DFT results

| Compound | Symmetry | System | Functional | Remark | b(⁹¹Zr) (axial hf coupling, A∥ = a + 2b) [MHz] |
|---|---|---|---|---|---|
| m-zirconia | - | N replacing O adjacent to Cl replacing O (N_O–Cl_O), charge +1, spin 1/2, on the O site with 3 Zr at a mean 2.09 Å and the O site with 3 Zr at a mean 2.09 Å, about C1 symmetry, nucleus: Zr with 6 O at 2.06 to 2.30 Å and 1 N at 2.16 Å, 2.16 Å from the atom with the most spin | r2SCAN on HSE06 geometries | this charge is never the stable one; the isotropic part lacks core polarization; in a test radical the isotropic part was over 25% off the all-electron value | -1.72 |
| HfZrO4 | Pc | F on O's site next to W on Hf's site, polar orthorhombic phase, Hf and Zr in alternate (001) planes, charge +1, spin 1, on the O site with 2 Hf and 1 Zr at a mean 2.11 Å, about C1 symmetry, nucleus: Zr with 7 O at 2.03 to 2.29 Å, 3.38 Å from the atom with the most spin | HSE06 hybrid DFT | hardly checked against measurements for such a metal; the isotropic part lacks core polarization | -0.42 |